DFT results

We ran HISS on 1T-NbS₂ (space group P3̄m1) and found that its electronic DOS in a window of about ±0.4 eV centered on the Fermi energy is 0.434 states/eV per atom.
We ran r2SCAN on Pb substituting for Al (next to 5 Al, 4 Co and 1 Sc) in ScCo4Al8 (space group Immm) (1 in 16) and found that its electronic DOS in a window of about ±0.4 eV centered on the Fermi energy is 0.636 states/eV per atom.
When a neutral iron antisite on the magnesium site (Fe(Mg)) in orthorhombic Mg₂FeO₄ (space group Fddd) (28 atoms per supercell) is calculated with r2SCAN, the electronic DOS in a window of about ±0.4 eV centered on the Fermi energy is 0.247 states/eV per atom, the spin polarization ratio near the Fermi energy is 73.96 %, the net spin magnetic moment per cell is 22 μB and the largest local magnetic moment (spin contribution) is 3.740 μB.
When cubic Bi₂Pd (space group Pa3̄) is calculated with MVS, the electronic DOS in a window of about ±0.4 eV centered on the Fermi energy is 0.425 states/eV per atom.
When In substituting for Ga (site 1 of 4) in La2AgGa10 (space group C2/m) (1 in 40) is calculated with HSE06, the electronic DOS in a window of about ±0.4 eV centered on the Fermi energy is 0.245 states/eV per atom.
We ran mBEEF on a molybdenum dopant on a vanadium site (Mo(V)) (site 1 of 2) in monoclinic HfTi₅V₂N₄ (space group Pm) (x_Mo = 16.7%) and found that its electronic DOS in a window of about ±0.4 eV centered on the Fermi energy is 0.535 states/eV per atom.
When Ni substituting for Li in Li2MgIn (space group Fm-3m) (1 in 16) is calculated with r2SCAN+SOC, the electronic DOS in a window of about ±0.4 eV centered on the Fermi energy is 0.293 states/eV per atom.
When a neutral hafnium antisite on the zinc site (Hf(Zn)) in monoclinic Hf₄ZnN₂ (space group P2₁/m) (28 atoms per supercell) is calculated with r2SCAN, the electronic DOS in a window of about ±0.4 eV centered on the Fermi energy is 0.369 states/eV per atom.
We ran r2SCAN on V substituting for Nb in HfNb2Fe9 (space group R-3m) (1 in 6) (remark: doubtful) and found that its electronic DOS in a window of about ±0.4 eV centered on the Fermi energy is 0.710 states/eV per atom, its spin polarization ratio near the Fermi energy is -5.29 %, its net spin magnetic moment per cell is 53.95 μB and its largest local magnetic moment (spin contribution) is 2.603 μB.
We ran PBEsol on a cobalt dopant on a hafnium site (Co(Hf)) (6-fold site) in tetragonal Hf₃Ge₂ (space group P4/mbm) (x_Co = 8.33%) and found that its electronic DOS in a window of about ±0.4 eV centered on the Fermi energy is 0.633 states/eV per atom.
We ran HSE06 on rhombohedral Pd₂₀Te₇ (space group R3̄) and found that its electronic DOS in a window of about ±0.4 eV centered on the Fermi energy is 0.327 states/eV per atom.
We ran PBEsol on a neutral tantalum vacancy (V(Ta)) (site 1 of 3) in trigonal Zr₃Ta₃Al₂C₄ (space group P3m1) (36 atoms per supercell) and found that its electronic DOS in a window of about ±0.4 eV centered on the Fermi energy is 0.273 states/eV per atom.